First-principles data

formula  symmetry  case  theory  remark  result
Mg2Ti4CN  P-3m1  -  HSE  -  near-Fermi-level density of states (DOS, window half-width ≈ 0.4 eV) 0.439 states/eV per atom
VIn2AlO6  No. 146  -  PBEsol+U  -  largest single-site spin moment (m_max) 1.879 Bohr magnetons
beta-TiCu3  -  (100) surface plane, slab thickness = 8.5 Å  HSE  -  theoretical energy gap 0.00 eV
Au2SeSO8  No. 81  -  LAK  doubtful: it includes the strain energy of another functional's geometry  alloy formation enthalpy from the I-4 parent compounds AuSO4 and AuSeO4 2.810 meV per atom